DFT results

Within BEEF-vdW on rev-vdW-DF2 geometries, an ordered monolayer of the amine C18H39N (R-NH2 → RNH2*, R = octadecyl) on bare wurtzite ZnO(10-10) (3.98 molecules per nm², 2 per cell) (remark: not checked against measurements) is found to have an average reaction energy per adsorbate (uncoated surface and gas as reference, negative = favourable) of -2.21 eV.

An ordered monolayer of the thiol C8H18S (R-SH → RS* + ½ H2, R = octyl) on bare Cu(110) (3.72 molecules per nm², 1 per cell) was studied in rev-vdW-DF2 (remark: not checked against measurements; without the metal adatoms that real thiolates bind; a thicker slab binds a little more weakly), where its average reaction energy per adsorbate (uncoated surface and gas as reference, negative = favourable) equals -2.04 eV and its grafting energy per unit area from the vapour onto the ungrafted surface (negative = favourable) equals -7.6 eV/nm².

Within BEEF-vdW on rev-vdW-DF2 geometries, an ordered monolayer of the phosphonic acid C7H9O3P (R-PO(OH)2 → RPO3H* + ½ H2, R = benzyl) on pristine (110) face of RuAl (surface density 3.19 molecules per nm², 2 in each cell) (remark: not checked against measurements; r2SCAN+rVV10's magnetism here may be an artefact) is found to have an average reaction energy per adsorbate (uncoated surface and gas as reference, negative = favourable) of -1.84 eV and a bare-substrate work function of 4.91 eV.

An ordered monolayer of C6H6O (R-OH → RO* + H*, R = phenyl, H* on a surface anion) on bare tetragonal SrTiO3(001), TiO2-ended (4.95 molecules per nm², 3 per cell) was studied in BEEF-vdW on rev-vdW-DF2 geometries (remark: not checked against measurements), where its average reaction energy per adsorbate (uncoated surface and gas as reference, negative = favourable) equals -1.26 eV.

An ordered monolayer of the phosphonic acid C8H19O3P (R-PO(OH)2 → RPO3* + H2, R = octyl) on pristine (110) face of NiAl (surface density 4.33 molecules per nm², 1 in each cell) was studied in optB88-vdW on rev-vdW-DF2 geometries (remark: not checked against measurements), where its average reaction energy per adsorbate (uncoated surface and gas as reference, negative = favourable) equals -3.23 eV.

Within rev-vdW-DF2, an ordered monolayer of the phosphonic acid C18H39O3P (R-PO(OH)2 → RPO3H* + ½ H2, R = octadecyl) on clean Co(0001) single-crystal surface (surface density 3.17 molecules per nm², 1 in each cell) (remark: not checked against measurements) is found to have an average reaction energy per adsorbate (uncoated surface and gas as reference, negative = favourable) of -3.11 eV, a grafting energy per unit area from the vapour onto the ungrafted surface (negative = favourable) of -9.9 eV/nm² and a bare-substrate work function of 5.24 eV.

An ordered monolayer of the alcohol C10H5F17O (R-OH → RO* + ½ H2, R = 1H,1H,2H,2H-perfluorodecyl) on clean Rh(111) single-crystal surface (surface density 2.3 molecules per nm², 1 in each cell) was studied in r2SCAN+rVV10 on rev-vdW-DF2 geometries (remark: not checked against measurements), where its average reaction energy per adsorbate (uncoated surface and gas as reference, negative = favourable) equals -1.18 eV and its bare-substrate work function equals 5.24 eV.

An ordered monolayer of the phosphonic acid C12H27O3P (R-PO(OH)2 → RPO3* + H2, R = dodecyl) on clean Al(111) single-crystal surface (surface density 3.63 molecules per nm², 1 in each cell) was studied in optB88-vdW on rev-vdW-DF2 geometries (remark: not checked against measurements; a thicker slab binds a little more weakly), where its average reaction energy per adsorbate (uncoated surface and gas as reference, negative = favourable) equals -4.72 eV.

Within r2SCAN+rVV10 on rev-vdW-DF2 geometries, an ordered monolayer of the phosphonic acid C11H23O3P (R-PO(OH)2 → RPO3H* + ½ H2, R = undec-10-enyl) on clean Ir(111) single-crystal surface (surface density 5.24 molecules per nm², 1 in each cell) (remark: not checked against measurements; a thicker slab probably binds a little more strongly) is found to have an average reaction energy per adsorbate (uncoated surface and gas as reference, negative = favourable) of -2.28 eV.

Within r2SCAN+rVV10 on rev-vdW-DF2 geometries, an ordered monolayer of the thiol C6H6S (R-SH → RS* + ½ H2, R = phenyl) on clean Nb(110) single-crystal surface (surface density 5.21 molecules per nm², 2 in each cell) (remark: not checked against measurements) is found to have an average reaction energy per adsorbate (uncoated surface and gas as reference, negative = favourable) of -3.10 eV and a bare-substrate work function of 4.68 eV.

Within optB88-vdW on rev-vdW-DF2 geometries, an ordered monolayer of the carboxylic acid C7H5F9O2 (R-COOH → RCOO* + H*, R = 1H,1H,2H,2H-perfluorohexyl, H* on a surface anion) on pristine (10-10) face of AlN (surface density 2.59 molecules per nm², 2 in each cell) (remark: not checked against measurements) is found to have an average reaction energy per adsorbate (uncoated surface and gas as reference, negative = favourable) of -5.37 eV.

Within r2SCAN+rVV10 on rev-vdW-DF2 geometries, an ordered monolayer of the amine C8H19N (R-NH2 → RNH2*, R = octyl) on bare tetragonal W2N(001), of the β-Mo2N type (5.46 molecules per nm², 1 per cell) (remark: not checked against measurements; the uncoated surface has a lower, rebuilt form) is found to have an average reaction energy per adsorbate (uncoated surface and gas as reference, negative = favourable) of -1.97 eV.

Within rev-vdW-DF2, an ordered monolayer of the thiol C6H5F9S (R-SH → RS* + H*, R = 1H,1H,2H,2H-perfluorohexyl, H* on a surface anion) on bare rutile TiO2(110) (3.49 molecules per nm², 2 per cell) (remark: not checked against measurements; sensitive to the slab's thickness; protons moved, so the layer isn't quite the equation's product) is found to have an average reaction energy per adsorbate (uncoated surface and gas as reference, negative = favourable) of -1.31 eV and a grafting energy per unit area from the vapour onto the ungrafted surface (negative = favourable) of -4.6 eV/nm².

An ordered monolayer of the silanetriol C6H3F5O3Si (O-H* + R-Si(OH)3 → O-Si(OH)2R* + H2O, R = pentafluorophenyl) on (0001)-oriented α-Al<sub>2</sub>O<sub>3</sub> with a hydroxylated surface (15.3 bridging OH sites/nm²) (surface density 2.56 molecules per nm², 1 in each cell) was studied in r2SCAN+rVV10 on rev-vdW-DF2 geometries (remark: not checked against measurements; the silanes aren't cross-linked), where its average reaction energy per adsorbate (uncoated surface and gas as reference, negative = favourable) equals -0.66 eV.

An ordered monolayer of the alcohol C4H10O (R-OH → RO* + H*, R = butyl, H* on a surface anion) on bare hexagonal La2O3(0001) (2.99 molecules per nm², 2 per cell) was studied in r2SCAN+rVV10 on rev-vdW-DF2 geometries (remark: not checked against measurements; includes a rearrangement of the surface), where its average reaction energy per adsorbate (uncoated surface and gas as reference, negative = favourable) equals -1.59 eV.

An ordered monolayer of the carboxylic acid C13H10O2 (R-COOH → RCOO* + ½ H2, R = biphenyl-4-yl) on clean Ag(111) single-crystal surface (surface density 4.63 molecules per nm², 2 in each cell) was studied in r2SCAN+rVV10 on rev-vdW-DF2 geometries (remark: not checked against measurements), where its average reaction energy per adsorbate (uncoated surface and gas as reference, negative = favourable) equals -1.27 eV and its bare-substrate work function equals 4.52 eV.

Within BEEF-vdW on rev-vdW-DF2 geometries, an ordered monolayer of the phosphonic acid C8H19O3P (R-PO(OH)2 → RPO3H* + ½ H2, R = octyl) on clean Pd(111) single-crystal surface (surface density 4.36 molecules per nm², 2 in each cell) (remark: not checked against measurements; r2SCAN+rVV10's magnetism here may be an artefact) is found to have an average reaction energy per adsorbate (uncoated surface and gas as reference, negative = favourable) of -0.92 eV and a bare-substrate work function of 5.47 eV.

Within rev-vdW-DF2, an ordered monolayer of the carboxylic acid C19H38O2 (R-COOH → RCOO* + ½ H2, R = octadecyl) on bare θ-TaN(0001), ending in Ta (3.84 molecules per nm², 2 per cell) (remark: not checked against measurements; the uncoated surface has a lower, rebuilt form; a carboxylate has bent over, and binds through its carbon too; a packing with broken molecules is lower, so the layer may not last) is found to have an average reaction energy per adsorbate (uncoated surface and gas as reference, negative = favourable) of -4.70 eV and a grafting energy per unit area from the vapour onto the ungrafted surface (negative = favourable) of -18.1 eV/nm².